First-principles data

When N on O's site next to Y on Zr's site in monoclinic ZrO2 (space group P21/c) (charge +1, spin 1/2, on the O site with 3 Zr at a mean 2.09 Å, about C1 symmetry, nucleus: Zr with 7 O at 2.07 to 2.32 Å, 3.19 Å from the atom with the most spin) is calculated with r²SCAN on HSE06 geometries (remark: the isotropic part is numerically unsure by about 3 MHz; the isotropic part lacks core polarization; in a test radical the isotropic part was over 25% off the all-electron value), the ⁹¹Zr isotropic hyperfine coupling constant is -12.7 MHz.